| compound | system | functional | remark | result |
|---|---|---|---|---|
| fluorinated bixbyite Y2O3(111) with a bridging fluorine density of 3.1 × 10¹⁴ cm⁻² | C atom (in C5HF6O2; bonded to 3 F and C; C-F 1.33 to 1.35 Å, C-C 1.54 Å) of reacted hexafluoroacetylacetone (enol) (split into C5HF6O2 (on Y) and H (on O)), adsorbate coverage of 0.52 per nm² | r2SCAN ΔSCF on r2SCAN+rVV10 geometries | its lab check passed, but had no case like this; other products may be lower; less sure, as electrons probably drifted into a level that the hole pulls down | E_B(C 1s) (adsorbate-free surface E_vac = 0, calibrated to one experimental line) 297.46 eV |
| elementary step SiH3Cl* → SiH3* + Cl* on NiSi2(111) (Si termination) with CH2CHCH2 pre-adsorbed at 5.2 per nm² | 1.15 nm² surface supercell | rev-vdW-DF2 | this method missed its lab check on clean surfaces' barriers; the surface itself rearranges; the layer has a lower arrangement that the search missed; the layer rearranges into a higher form than its reference, and a lower one may exist; the search may have missed a lower arrangement of the layer; only an estimate, as no saddle converged | reaction barrier measured from the adsorbed reactant 2.21 eV; activation barrier for the back reaction starting from separately adsorbed products 2.61 eV |